Computed values

Crystal  Space group  Functional  Result
BiNiSe  F-43m, No. 216  r2SCAN+rVV10, with independent particles  film k at 193 nm 1.80; refractive index n of the film at 193 nm 1.19
Ge₃Pb  P-4m2, No. 115  r2SCAN, with independent particles  film k at 193 nm 2.28; refractive index n of the film at 193 nm 0.77; film thickness required to reach an optical density of 3 at 193 nm 50 nm
V2SiO5  I41/amd  r2SCAN with the gap of HSE06, with independent particles  film k at 193 nm 0.59; refractive index n of the film at 193 nm 1.93
rock salt NiO  -  r2SCAN+U with the gap of HSE06, with independent particles  film k at 193 nm 1.54; refractive index n of the film at 193 nm 1.40
ErMgPd  P-62m, No. 189  r2SCAN, with independent particles  film k at 193 nm 1.64; refractive index n of the film at 193 nm 1.13
Bi₃SSe₂  P-3m1, No. 164  r2SCAN+D4, with independent particles  film k at 193 nm 1.34; refractive index n of the film at 193 nm 0.90
NaO₇V₃  Pmn2₁, No. 31  r2SCAN+U with the gap of HSE06, with independent particles  film k at 193 nm 0.66; refractive index n of the film at 193 nm 2.61
PdSb₂Tb  P4/nmm, No. 129  r2SCAN, with independent particles  film k at 193 nm 1.99; refractive index n of the film at 193 nm 1.57; film thickness required to reach an optical density of 3 at 193 nm 54 nm
Cu₂In₂La  P4/nmm, No. 129  r2SCAN+rVV10, with independent particles  film k at 193 nm 2.07; refractive index n of the film at 193 nm 1.10
PrAu2In4  Pnma  r2SCAN, with independent particles  film k at 193 nm 1.76; refractive index n of the film at 193 nm 0.92
Mg2PtSi  P63/mmc  r2SCAN, with independent particles  film k at 193 nm 1.79; refractive index n of the film at 193 nm 1.33; film thickness required to reach an optical density of 3 at 193 nm 62 nm
ScAlSi  P-62m  r2SCAN, with independent particles  film k at 193 nm 2.46; refractive index n of the film at 193 nm 1.23; film thickness required to reach an optical density of 3 at 193 nm 45 nm
HfMoNb₂  Immm, No. 71  r2SCAN, with independent particles  film k at 193 nm 2.72; refractive index n of the film at 193 nm 1.15; film thickness required to reach an optical density of 3 at 193 nm 40 nm
ordered Ga₀.₇₅Al₀.₂₅N  Pm, No. 6  r2SCAN with the gap of HSE06, with independent particles  film k at 193 nm 0.34; refractive index n of the film at 193 nm 2.73
chalcopyrite As₂MgSi  I-42d, No. 122  r2SCAN with the gap of HSE06, with independent particles  film k at 193 nm 2.46; refractive index n of the film at 193 nm 1.74
Ag₂CaMg₄  I4/mmm, No. 139  r2SCAN, with independent particles  film k at 193 nm 1.41; refractive index n of the film at 193 nm 0.57; film thickness required to reach an optical density of 3 at 193 nm 83 nm